| Formula | Symmetry | Theory | Result |
|---|---|---|---|
| In2Cs3I7 | I4/mmm | r2SCAN+rVV10 | reflectance (450 nm) 13 %; reflectance (550 nm) 13 %; reflectance (633 nm) 9 %; reflectance (650 nm) 9 % |
| Cu4Y3Ge2Si2 | Immm | r2SCAN | interband ε2 (3 eV) 17; interband ε2 (5 eV) 9.7 |
| SnY2Se4 | C2/m | r2SCAN+rVV10 | gap slope with pressure -75.9 meV/GPa; computed gap slope with log volume 3.42 eV; computed least direct gap slope with log volume 3.64 eV; hydrostatic bulk modulus 45.1 GPa |
| FeP2O7 | P2_1/m | r2SCAN+U | states at the Fermi level 0.37 per eV per atom |
| La2Mg6In3 | P-62m | r2SCAN | states at the Fermi level 0.54 per eV per atom |
| ZnCu5Mg4 | P4/mmm | r2SCAN | wavelength (dip in reflectance) 690 nm; reflectance (dip in reflectance) 69 % |
| GaNi9As2 | P4/mmm | r2SCAN | permittivity at 633 nm (ε1) -18; permittivity at 633 nm (ε2) 27 |
| Pb2CaBa3O6 | P-3m1 | HSE06 | computed least direct gap 3.62 eV; computed band gap with spin-orbit coupling 3.20 eV; computed least direct gap with spin-orbit coupling 3.50 eV |
| AgNa2K3F9 | C2/m | r2SCAN | states at the Fermi level per eV per atom of its element (Ag 4d) 0.96; states at the Fermi level per eV per atom of its element (F 2p) 0.71 |
| ZnCuRhTi | I-4m2 | r2SCAN | interband ε2 (3 eV) 19; interband ε2 (5 eV) 7.4 |
| LiNiFeF6 | P42nm | HSE06 | computed least direct gap 4.74 eV |
| IrTi | Cmcm | r2SCAN | states at Fermi level with spin-orbit coupling 0.71 per eV per atom; cohesive energy with spin-orbit coupling 6.47 eV/atom |